First-principles data

formula & case & method & d(Ge-Sn) of the new bond, product [angstrom] & d(Ge-Cl) of the new bond, product [angstrom] \\
\hline
Cl/Ge(001)-(2×1) & reaction GeH2(g) + Cl* → GeH2Cl* (insertion in a surface bond) at a surface Sn atom next to Ge, 2.56 nm² slab cell & r2SCAN+rVV10 & 2.64 & 2.14 \\